Within HSE, C49-TiSi$_2$(131)/Si(111) interface with interstitial O (areal density 1.3 × 10¹⁴ cm⁻²) (remark: another sort of site lies lower; an idealized interface; the same calculation in r2SCAN failed its lab check) is found to have an E(impurity at interface) − E(impurity in bulk Si) of -0.70 eV, an interface segregation energy relative to bulk C49-TiSi$_2$ of -2.76 eV, a dopant partition energy in C49-TiSi$_2$ relative to the interior of silicon of 2.06 eV and a ΔSBH for electrons (doped − undoped) of -0.06 eV.

Within r2SCAN+rVV10, In(101) on BP(110) (remark: this method failed its lab check) is found to have a W$_{sep}$ of 1.35 J/m2, an adhesion work (no more than twice the surface energy of the metal) of 1.03 J/m2 and a contact angle (CA) of 0 degrees.

Aea2 Si$_2$CN$_4$(100) covered by P4$_2$/mnm TaO$_2$(100) was studied in r2SCAN+rVV10 (remark: this method failed a lab check: work of separation), where its W$_{sep}$ equals 1.46 J/m2.

CuZn(110) on AlN(10−10) (wurtzite structure) was studied in r2SCAN+rVV10, where its metal–substrate distance equals 2.19 Å.

ZnO/Mg$_x$Zn$_{1-x}$O (x = 0.125), strained to GaN (0001) was studied in HSE06 + spin-orbit coupling, where its CBO (Mg$_{0.125}$Zn$_{0.875}$O relative to ZnO) equals 0.167 eV, its calculated bandgap of ZnO equals 2.459 eV and its calculated bandgap of Mg$_{0.125}$Zn$_{0.875}$O equals 2.728 eV.

Within r2SCAN+rVV10, I-42d AgGaS2(110) on I-42d ZnGeP2(110) is found to have a W$_{sep}$ of 0.89 J/m2, a min. cross-interface atomic distance of 2.11 Å and an interfacial dipole shift of 0.07 eV.

Within r2SCAN with hybrid band edges, amorphous Sm$_{0.7}$Nb$_{0.3}$O$_{1.8}$/4H-SiC (remark: a learned potential made the glass; this method failed a lab check: barrier for electrons; 4f levels left out) is found to have a conduction band offset (Sm$_{0.7}$Nb$_{0.3}$O$_{1.8}$ minus 4H-SiC) of -0.08 eV.

Within r2SCAN+rVV10, P-3m1 CaCd2As2(0001) on P63/m AcCl3(10-10) is found to have a W$_{sep}$ of 0.34 J/m2, a smallest cross-interface atomic separation of 2.93 Å and an interface dipole potential step ΔV of -0.52 eV.

Within r2SCAN+rVV10 with HSE06 band edges, P2$_1$2$_1$2$_1$ Ag$_2$SiO$_3$(001) deposited on P4/nmm NaMgAs(001) is found to have a VBO (Ag$_2$SiO$_3$ relative to NaMgAs) of -1.62 eV and a CBO (Ag$_2$SiO$_3$ relative to NaMgAs) of -1.36 eV.

Within r2SCAN+rVV10 with HSE06 band edges, I4$_1$/a BaMoO$_4$(001) deposited on P2$_1$/c La$_2$Si$_2$O$_7$(001) is found to have a VBO (BaMoO$_4$ relative to La$_2$Si$_2$O$_7$) of -0.63 eV and a CBO (BaMoO$_4$ relative to La$_2$Si$_2$O$_7$) of -2.05 eV.

Within r²SCAN, the interface between crystalline HfTiC$_2$ and amorphous Al$_2$O$_3$, interfacial oxygen 2 nm⁻² (remark: a learned potential made the glass) is found to have a work function of the separated electrode of 4.611 eV and an unrelaxed W$_{sep}$ of 3.458 J/m2.

P2/c Lu$_2$WO$_6$(100) covered by Cmce Bi$_2$TeO$_6$(010) was studied in r2SCAN+rVV10, where its W$_{sep}$ equals 1.57 J/m2, its smallest cross-interface atomic separation equals 2.10 Å and its interface dipole potential step ΔV equals 0.85 eV.